Calculated properties

| Crystal | Symmetry | Case | Method | Remark | Result |
|---|---|---|---|---|---|
| CaNbNO2 | P4mm | - | rSCAN | doubtful | me* 0.68 m_0 |
| Ag6TeO6 | R-3, no. 148 | - | DFT-r2SCAN | - | computed Eg (direct) 0.975 eV |
| AgY2Cd | P4/mmm, no. 123 | ε_biax = -1.2% in the (001) plane | DFT-PBEsol | - | DOS near EF (about ±0.2 eV) 1.010 states/eV per atom; mean carrier speed at the Fermi energy 2.813 10⁵ m/s; elastic strain energy 1.795 meV/atom; average of the two in-plane principal stresses (tension taken as positive) -0.596 GPa |
| InHfMg2 | P4/mmm, no. 123 | - | DFT-r2SCAN | - | DOS near EF (about ±0.2 eV) 0.401 states/eV per atom; mean carrier speed at the Fermi energy 5.575 10⁵ m/s; isotropically averaged Drude plasma energy 4.331 eV; bare in-plane plasma frequency ωp,ab 4.359 eV; Drude ħω_p (c-axis component) 4.275 eV; ρ0λ averaged over transport directions 17.73 10⁻¹⁶ Ω m² |